1. ordered Cs1.5Rb0.5RhO3 [C2/m]: HSE06 calculated bandgap energy 2.02 eV
2. Ru3PdAl4 [Pmmm]: r2SCAN calculated bandgap energy 0.00 eV